Calculated properties

At the LDA level, the (11-20) Zn3S2Se surface in R3m (film thickness 5.8 Å) shows an electron affinity (EA) of 3.29 eV.
According to PBE+D3, the (010) surface of Li2Ga2Se3S in Cm (7.9 Å film) has an electron affinity (EA) of 4.26 eV.